Simulation summary

- hydroxylated wurtzite ZnO(0001), with 5.6 bridging OH per nm², Cl atom (in Cl5Si2; bonded to Si; one of 5 alike) of reacted Si2Cl6 (split into Cl5Si2 (on O) and Cl (on Zn)), coverage 0.92 per nm²: r²SCAN ΔSCF on r²SCAN+rVV10 geometries (remark: its lab check passed, but had no case like this; the slab has an unscreened polarization field; the slab's own field lowers the top's lines by roughly 0.2 eV against the substrate's; other products may be lower) core-level Cl 2p3/2 binding energy (from the vacuum level of the adsorbate-free surface, calibrated to one measured line) 203.90 eV
- monoclinic zirconia (P21/c, monoclinic), rhodium-on-zirconium substitution, charge +2, spin 3/2, about C1 symmetry, nucleus: O with 1 Rh at 1.83 Å and 2 Zr at 2.29 to 2.56 Å, 1.83 Å from the atom with the most spin: r²SCAN on HSE06 geometries (remark: a lower, rearranged state exists; in a test radical the isotropic part was over 25% off the all-electron value) isotropic ¹⁷O hyperfine coupling a -22.8 MHz, axial ¹⁷O hyperfine coupling b (A∥ = a + 2b) 14.3 MHz
- decomposition of ScBr3* to ScBr2* + Br* over Al/Sc-terminated Al3Sc(111) in the presence of coadsorbed CH3CH(CH2)CH3 (3.4 nm⁻²), lateral cell area: 1.16 nm²: harmonic transition-state theory on r²SCAN+rVV10//rev-vdW-DF2 (remark: the same calculation in rev-vdW-DF2 missed its lab check on clean surfaces' barriers; the layer rearranges into a higher form than its reference, and a lower one may exist; the barrier may be too high, as the path starts above the reactants' lowest state; the saddle has no imaginary mode on a rigid slab; may be too fast, as any rise to the separated fragments isn't counted) log10 of the forward rate constant in s⁻¹ (200 °C) 6.0, log10 of the forward rate constant in s⁻¹ (300 °C) 7.1, log10 of the forward rate constant in s⁻¹ (400 °C) 7.9
- freestanding Hf0.5Zr0.5O2 membrane with (101) faces and 6 cation layers, derived from the tetragonal P42/nmc polymorph, (hkl) relative to a 3.6 Å × 3.6 Å × 5.2 Å cell, planes alternately Hf and Zr, adsorbate-free, 1 Ca on Hf sites with 1 V_O per 45 Å² cell, dopants in the first cation layer: LDA on r²SCAN+rVV10 geometries (remark: the same calculation in r2SCAN+rVV10 missed its lab check; the doped film is only metastable; the doped film is only metastable with the dopants in the middle; includes a rearrangement of a face with the dopants in the middle) segregation energy from the film's middle (negative if favorable) -1.433 eV per Ca